Task: estimate the PET-OMat-S (machine-learned potential) result for NbAu2Ag (space group P4/mmm).
Answer: elastic constant C44 44.68 GPa, Poisson's ratio (Hill average) 0.362, longitudinal speed of sound in a polycrystal 3.686 km/s, transverse speed of sound in a polycrystal 1.712 km/s and elastic Debye temperature 219.8 K

Task: estimate the SevenNet-0 (machine-learned potential) result for TlMnVCl6 (space group P312).
Answer: elastic constant C44 6.59 GPa, Poisson's ratio (Hill average) 0.358, longitudinal speed of sound in a polycrystal 3.137 km/s, transverse speed of sound in a polycrystal 1.477 km/s and elastic Debye temperature 162.5 K